Computed values

Calculations on wurtzite InSb (space group P63mc) (started as Cmc21) with r2SCAN+SOC (remark: doubtful) yield a Hill shear modulus of 21.16 GPa, an aggregate Young's modulus Y (VRH) of 54.58 GPa, an elastic stiffness c11 of 74.28 GPa, an elastic stiffness c12 of 31.95 GPa, an elastic stiffness c13 of 22.17 GPa and an elastic stiffness c33 of 88.47 GPa. As measured, InSb (F-43m) has a shear modulus of 23 GPa (isotropic average). As measured, InSb (zincblende, F-43m) has a Young's modulus of 61.9 GPa (isotropic polycrystal average).

Calculations on AlIn2P2As (space group No. 119) with PET-OMAD-S (machine-learned potential) yield a Hill shear modulus of 30.61 GPa, an aggregate Young's modulus Y (VRH) of 79.60 GPa, an elastic stiffness c11 of 115.4 GPa, an elastic stiffness c12 of 31.54 GPa, an elastic stiffness c13 of 52.72 GPa and an elastic stiffness c33 of 92.29 GPa.

With MACE-MPA-0 (machine-learned potential), we obtain for TaMoO4 (space group P21/c) a Hill shear modulus of 104.4 GPa and an aggregate Young's modulus Y (VRH) of 271.4 GPa.

Calculations on CoPtPdRu (space group No. 47) with PET-OMat-S (machine-learned potential) yield a Hill shear modulus of 96.56 GPa, an aggregate Young's modulus Y (VRH) of 250.2 GPa, a ν_VRH of 0.296, a polycrystalline P-wave velocity of 4.936 km/s, a vt (polycrystal) of 2.658 km/s and a Debye temperature from elastic wave velocities of 366.4 K.

Calculations on ordered Si0.5Ge0.5 (space group No. 164) with GFN1-xTB (tight binding) yield a Hill shear modulus of 38.49 GPa, an aggregate Young's modulus Y (VRH) of 99.20 GPa, an elastic stiffness c11 of 137.9 GPa, an elastic stiffness c12 of 55.14 GPa, an elastic stiffness c13 of 40.92 GPa and an elastic stiffness c33 of 153.8 GPa.

With PET-OMat-S (machine-learned potential), we obtain for Ti2V2Si3Pd (space group Pmmm) a Hill shear modulus of 61.59 GPa, an aggregate Young's modulus Y (VRH) of 163.3 GPa, a ν_VRH of 0.326, a polycrystalline P-wave velocity of 6.413 km/s, a vt (polycrystal) of 3.259 km/s and a Debye temperature from elastic wave velocities of 452.2 K.

With r2SCAN, we obtain for open-framework elemental silicon (Si24) a Hill shear modulus of 52.85 GPa, an aggregate Young's modulus Y (VRH) of 131.3 GPa, a ν_VRH of 0.242, a Vickers hardness (empirical model) of 7.981 GPa and a polycrystalline P-wave velocity of 8.495 km/s. As measured, Si (Fd-3m) has a shear modulus of 64 GPa (300 K), a Young's modulus of 160 GPa (300 K, nominal value) and a longitudinal speed of sound of 8.43 km/s (approximate, anisotropic). As measured, Si (cubic, Fd-3m) has a Knoop hardness of 1150 kgf/mm², or 11.28 GPa (298 K). As measured, Si (diamond, Fd-3m) has a Poisson's ratio of 0.27 (single crystal, 300 K).

Calculations on CuZn4O5 (space group R3m) with MACE-MPA-0 (machine-learned potential) yield a Hill shear modulus of 33.06 GPa, an aggregate Young's modulus Y (VRH) of 91.20 GPa, an elastic stiffness c11 of 190.0 GPa, an elastic stiffness c12 of 104.7 GPa, an elastic stiffness c13 of 85.83 GPa and an elastic stiffness c33 of 200.4 GPa.

Calculations on CoNiSiS4 (space group No. 8) with MACE-MPA-0 (machine-learned potential) yield a Hill shear modulus of 33.72 GPa and an aggregate Young's modulus Y (VRH) of 87.27 GPa.

Calculations on Rh2AgCu3 (space group No. 6) with MACE-MPA-0 (machine-learned potential) yield a Hill shear modulus of 55.32 GPa, an aggregate Young's modulus Y (VRH) of 147.6 GPa, a ν_VRH of 0.334, a polycrystalline P-wave velocity of 4.690 km/s, a vt (polycrystal) of 2.343 km/s and a Debye temperature from elastic wave velocities of 325.9 K.

With PET-OMat-S (machine-learned potential), we obtain for CoPt3Si4 (space group Pm) a Hill shear modulus of 74.76 GPa, an aggregate Young's modulus Y (VRH) of 197.2 GPa, a ν_VRH of 0.319, a polycrystalline P-wave velocity of 5.070 km/s, a vt (polycrystal) of 2.616 km/s and a Debye temperature from elastic wave velocities of 358.7 K.

With MACE-MPA-0 (machine-learned potential), we obtain for Co2FeMg (space group No. 123) a Hill shear modulus of 69.50 GPa, an aggregate Young's modulus Y (VRH) of 176.6 GPa, an elastic stiffness c11 of 200.7 GPa, an elastic stiffness c12 of 90.22 GPa, an elastic stiffness c13 of 102.8 GPa and an elastic stiffness c33 of 163.7 GPa.

With SevenNet-0 (machine-learned potential), we obtain for Sr2ZrRuO6 (space group No. 123) a Hill shear modulus of 67.81 GPa, an aggregate Young's modulus Y (VRH) of 176.8 GPa, an elastic stiffness c11 of 273.2 GPa, an elastic stiffness c12 of 88.80 GPa, an elastic stiffness c13 of 90.65 GPa and an elastic stiffness c33 of 267.1 GPa.

With PET-OMat-S (machine-learned potential), we obtain for Mg3PCl3 (space group No. 221) a Hill shear modulus of 35.85 GPa, an aggregate Young's modulus Y (VRH) of 88.13 GPa, an elastic stiffness c11 of 104.2 GPa, an elastic stiffness c12 of 29.24 GPa, an elastic stiffness c44 of 34.80 GPa and a ν_VRH of 0.229.

With PET-OMat-S (machine-learned potential), we obtain for MoTi3Nb2N6 (space group No. 123) a Hill shear modulus of 71.10 GPa, an aggregate Young's modulus Y (VRH) of 196.5 GPa, an elastic stiffness c11 of 424.0 GPa, an elastic stiffness c12 of 274.4 GPa, an elastic stiffness c13 of 139.9 GPa and an elastic stiffness c33 of 533.4 GPa.

Calculations on K2ZrMoO6 (space group No. 123) with PET-OMat-S (machine-learned potential) yield a Hill shear modulus of 92.39 GPa, an aggregate Young's modulus Y (VRH) of 227.1 GPa, an elastic stiffness c11 of 336.4 GPa, an elastic stiffness c12 of 58.08 GPa, an elastic stiffness c13 of 56.06 GPa and an elastic stiffness c33 of 253.9 GPa.